Calculated properties

a mean-field microkinetic model on r2SCAN+rVV10//rev-vdW-DF2 (worse than guessing on published processes) run on thermal ALD of MoSi₂ on Mo/Si-terminated tetragonal MoSi₂(110) from MoBr₄, then Si₂Cl₆, then H₂, doses: 10 Pa for 2 s then 100 Pa for 10 s then 100 Pa for 10 s, with 5 s purges (remark: this model missed its lab check; growth from the precursor alone may be false; some by-products' volatility is assumed; no growth of MoSi2; that may be false, as this functional puts deposition too far uphill) finished: net growth per cycle of molybdenum at a deposition temperature of 100 °C = 0.00 atoms/nm², net growth per cycle of silicon at a deposition temperature of 100 °C = 0.00 atoms/nm², net growth per cycle of molybdenum at a deposition temperature of 200 °C = 0.12 atoms/nm², net growth per cycle of silicon at a deposition temperature of 200 °C = 0.23 atoms/nm²